Crystal & System & Functional & Remark & Result \\
\hline
gaseous AlMe & name: methylaluminium & binary-encounter-Bethe (BEB) theory on Hartree-Fock orbitals with an ωB97M-V threshold & not checked against measurements & total electron ionization (EI) cross-section maximum 7.23 Å²; electron impact energy at maximum σ_ion 54 eV \\
gaseous CF3C≡CF & name: tetrafluoropropyne & binary-encounter-Bethe (BEB) theory on Hartree-Fock orbitals with an ωB97M-V threshold & - & total electron ionization (EI) cross-section maximum 8.09 Å² \\
gaseous SiCl3 & name: silicon trichloride & binary-encounter-Bethe (BEB) theory on Hartree-Fock orbitals with an ωB97M-V threshold & - & total electron ionization (EI) cross-section maximum 11.7 Å² \\
gaseous [CuBr]2 & name: copper monobromide dimer & binary-encounter-Bethe (BEB) theory on Hartree-Fock orbitals with an ωB97M-V threshold & not checked against measurements; Hartree-Fock's electronic state may differ from DFT's & total electron ionization (EI) cross-section maximum 12.8 Å²; electron impact energy at maximum σ_ion 86 eV \\
gaseous Zn(NHtBu) & name: (tert-butylamido)zinc & binary-encounter-Bethe (BEB) theory on Hartree-Fock orbitals with an ωB97M-V threshold & not checked against measurements & total electron ionization (EI) cross-section maximum 16.0 Å²; electron impact energy at maximum σ_ion 76 eV \\
gaseous SiEt(NMe2)3 & name: tris(dimethylamino)(ethyl)silane & binary-encounter-Bethe (BEB) theory on Hartree-Fock orbitals with an ωB97M-V threshold & not checked against measurements & total electron ionization (EI) cross-section maximum 31.5 Å²; electron impact energy at maximum σ_ion 76 eV \\
gaseous NiCl2(NH3) & name: amminedichloronickel & binary-encounter-Bethe (BEB) theory on Hartree-Fock orbitals with an ωB97M-V threshold & not checked against measurements; Hartree-Fock's electronic state may differ from DFT's & total electron ionization (EI) cross-section maximum 11.8 Å²; electron impact energy at maximum σ_ion 76 eV \\
gaseous Hf(tBu)(OMe)3 & name: (tert-butyl)trimethoxohafnium & binary-encounter-Bethe (BEB) theory on Hartree-Fock orbitals with an ωB97M-V threshold & not checked against measurements; Hartree-Fock's electronic state may differ from DFT's & total electron ionization (EI) cross-section maximum 27.7 Å²; electron impact energy at maximum σ_ion 80 eV \\